* hexagonal ZnO in P6$_{3}$mc, #186, wurtzite, (10-10)[-12-10] shear, all other stress components relaxed: r²SCAN Zn-O bond length (most elongated bond of this type) under a shear strain of 17.5% 1.980 Å, Zn-O bond length (most elongated bond of this type) under a shear strain of 21% 1.984 Å, Zn-O bond length (most elongated bond of this type) under a shear strain of 24.5% 1.991 Å, Zn-O bond length (most elongated bond of this type) under a shear strain of 26.2% 1.994 Å, Zn-O bond length (most elongated bond of this type) under a shear strain of 28% 1.999 Å